With DFT-r2SCAN, we obtain for Ru3Ir (Pmm2) a density of states within about 0.2 eV of the Fermi level of 0.808 states/eV per atom. With DFT-r2SCAN, we obtain for Ba2NiWS6 (Fm-3m) a density of states within about 0.2 eV of the Fermi level of 0.317 states/eV per atom. Calculations on Ta2NbC3 (I4/mmm) (+1.5% shear strain between [100] and [001]) with PW91 yield a density of states within about 0.2 eV of the Fermi level of 0.288 states/eV per atom. Calculations on ordered Sn₀.₃₇₅Si₀.₁₂₅Ge₀.₅ (R3, no. 146) (ε_biax = +2% in the (0001) plane) with DFT-PBEsol yield a density of states within about 0.2 eV of the Fermi level of 0.354 states/eV per atom, an energy relative to the unstrained cell of 4.358 meV/atom and a mean in-plane stress, positive in tension of 1.314 GPa.